Calculated properties

[r2SCAN+rVV10] PrTe2Se in Cmcm, orthorhombic: real dielectric function ε1(633 nm) = -3.4, Im(ε) at 633 nm = 2.1